Crystal; System; Theory; Remark; ω_max(Γ) [1/cm]
double perovskite LiLa2NbO6; under biaxial strain of -1% in the (001) plane; DFT (r2SCAN); without LO-TO splitting; 723